formula	system	functional	remark	result
m-HfO<sub>2</sub>(-111) bearing 2.3 nm⁻² terminal and 2.3 nm⁻² bridging OH, then with Cl substituted for OH at 3.1 nm⁻²	recoil ejection of HfCl from the surface, 24.47 eV recoil along the outward surface normal applied to HfCl as a unit, bridging ligands included, 6 Hf-O, 1 Hf-Cl and 1 Cl-Hf surface bonds, Hf 2.51 Å beneath the topmost atom, 1.31 nm² supercell, T = 0 K, single MD trajectory, fragment taken as the kicked atoms with any ligands carried along, less any that detached	r²SCAN molecular dynamics	-	kinetic energy of the departing fragment along the surface normal at t = 11.8 fs 22.44 eV; kinetic energy of the departing fragment along the surface normal at t = 22.3 fs 19.86 eV; kinetic energy of the departing fragment along the surface normal at t = 35.8 fs 16.93 eV; kinetic energy of the departing fragment along the surface normal at t = 47.8 fs 14.68 eV; kinetic energy of the departing fragment along the surface normal at t = 62.8 fs 12.54 eV; kinetic energy of the departing fragment along the surface normal at t = 77.8 fs 10.66 eV
α-cristobalite SiO<sub>2</sub>(101) (4.9 single Si–OH per nm²) modified with HCl at 2.5 nm⁻²	recoil ejection of H3O from the surface, kick along the outward normal to the group H3O as a whole, which has no covalent bonds to the surface and whose O lies 0.99 Å below the highest atom, 1.63 nm² cell at 0 K, one trajectory after a recoil of 1.678 eV, the departing fragment being the kicked atoms with any ligands that hung on them, less any that have broken away	r²SCAN molecular dynamics	may be off, as the trajectory didn't conserve energy well	kinetic energy of the departing fragment along the surface normal at t = 13.3 fs 1.50 eV; kinetic energy of the departing fragment along the surface normal at t = 26.8 fs 1.27 eV; kinetic energy of the departing fragment along the surface normal at t = 40.48 fs 1.03 eV; kinetic energy of the departing fragment along the surface normal at t = 57.08 fs 0.86 eV; kinetic energy of the departing fragment along the surface normal at t = 76.22 fs 0.66 eV; kinetic energy of the departing fragment along the surface normal at t = 96.54 fs 0.47 eV
initially bare amorphous InGaZnO4, then modified (O replaced by 2 F: 3.4 per nm²)	recoil ejection of GaF from the surface, kick along the outward normal to the group GaF as a whole with ligands that it shared with its neighbours, which has 2 Ga-O, 2 Ga-F and 1 F-Zn bonds to the surface and whose Ga lies 1.52 Å below the highest atom, 1.16 nm² cell at 0 K, one trajectory after a recoil of 14.89 eV, the departing fragment being the kicked atoms with any ligands that hung on them, less any that have broken away	r²SCAN molecular dynamics	a learned potential made the glass	kinetic energy of the departing fragment along the surface normal at t = 130.69 fs 0.46 eV